DFT results

| crystal | symmetry | system | theory | remark | result |
|---|---|---|---|---|---|
| AuCu3-type ScIn3 | Pm-3m | (111)-oriented surface, film thickness 12.9 Å | revPBE | doubtful: it includes the strain energy of another functional's geometry | surface energy 0.39 J/m² |
| BaSrHf2O6 | I-42m | (100)-oriented surface, film thickness 11.6 Å | PBEsol | - | electron affinity 2.19 eV |